* NaIn2Ga in P4/mmm, (221) surface: GGA-PBEsol surface energy 0.4 J/m²
* Nb4Pd5 in No. 139, (301) slab: r²SCAN surface energy 1.9 J/m²
* GeSi3O8 in No. 154, (02-21) slab: r²SCAN surface energy 1.6 J/m²
* MgCN2 in R-3m, (01-12) surface: r²SCAN surface energy 0.6 J/m²
* Al4CO4 in No. 36, (021) slab: r²SCAN+rVV10 (remark: may be polar) surface energy 2.0 J/m²
* SrZrO3 in Cmcm, (010) surface: r²SCAN surface energy 1.3 J/m²
* B in No. 58, (012) slab: r²SCAN (remark: perhaps lowered by a distortion) surface energy 2.5 J/m²
* NbMn2 Laves phase, (21-30) slab: r²SCAN surface energy 2.4 J/m²